crystal  symmetry  functional  remark  result
monoclinic SrCa5Te6  C2/m, #12  GGA-PBEsol  -  directionally averaged hole effective mass (harmonic mean) 0.307 mₑ; modulus of rigidity (Hill average) 24.64 GPa; VRH-averaged elastic modulus E 61.22 GPa; polycrystalline Poisson's ratio ν (Hill average) 0.242; polycrystalline longitudinal sound velocity 3.986 km/s
tetragonal BaCu2SiS4  I-42m, #121  DFT-LDA  -  directionally averaged hole effective mass (harmonic mean) 0.802 mₑ; modulus of rigidity (Hill average) 20.53 GPa; VRH-averaged elastic modulus E 56.37 GPa; c11 116.2 GPa; c12 82.77 GPa
tetragonal AgAlSiSe4  I-4, #82  SCAN  -  directionally averaged hole effective mass (harmonic mean) 0.921 mₑ
orthorhombic Ba4Se3Te  Pmmm, #47  r²SCAN  -  directionally averaged hole effective mass (harmonic mean) 0.516 mₑ
monoclinic ScGaAl2N4  P2/m, #10  r²SCAN  -  directionally averaged hole effective mass (harmonic mean) 0.544 mₑ
tetragonal Ba2CaSiO5  P-42m, #111  r²SCAN  doubtful  directionally averaged hole effective mass (harmonic mean) 1.010 mₑ
cubic Rb2PbZnF6  Fm-3m, #225  GGA-PBEsol  -  directionally averaged hole effective mass (harmonic mean) 0.847 mₑ; modulus of rigidity (Hill average) 18.36 GPa; VRH-averaged elastic modulus E 49.93 GPa; c11 107.8 GPa; c12 34.97 GPa
rhombohedral Be3MgSeTe3  R3m, #160  r2SCAN+rVV10  -  directionally averaged hole effective mass (harmonic mean) 0.445 mₑ